First-principles data

amorphous In-Ga oxide (In:Ga = 1:5), O atom (of a hydroxyl; neighbours Ga at 1.86 Å (which has 4 O), In at 2.11 Å (6 O); H at 1.001 Å; 1.0 Å from the defect) at interstitial H (charge -1; as a hydroxyl; nearest metals Ga at 2.2 Å, Ga at 2.3 Å, In at 2.7 Å, Ga at 3.3 Å and Ga at 3.6 Å) / r²SCAN (remark: not checked against measurements; a learned potential made the glass; the structure isn't a minimum in HSE06; it may ionize in a larger cell; metals trap two of the electrons, and in HSE06 such forms are almost never as stable as charge +1; without the cell's charged background, about 0.2 eV higher per unit of positive charge; with the core hole its sign may differ) / initial-state O 1s binding-energy shift (relative to its element's mean in the defect-free film) 0.34 eV / initial-state O 1s binding-energy shift (relative to the same atom without the defect) 0.12 eV
amorphous In-Zn oxide (In:Zn = 2:1), O atom (of a hydroxyl; neighbours In at 2.16 Å (which has 6 O), In at 2.17 Å (5 O), In at 2.33 Å (5 O); H at 0.990 Å; 0.99 Å from the defect) at interstitial H (charge +1; as a hydroxyl; nearest metals In at 2.6 Å, In at 2.6 Å, In at 2.7 Å, Zn at 2.8 Å and Zn at 2.9 Å) / r²SCAN (remark: not checked against measurements; a learned potential made the glass; without the cell's charged background, about 0.2 eV higher per unit of positive charge; with the core hole its sign may differ) / initial-state O 1s binding-energy shift (relative to its element's mean in the defect-free film) 1.25 eV / initial-state O 1s binding-energy shift (relative to the same atom without the defect) 1.71 eV